{"compound": "Mn3Ni4Pd", "space_group": "I4/mmm", "method": "vdW-DF2", "net magnetic moment μ [μ_B/atom]": 0.65}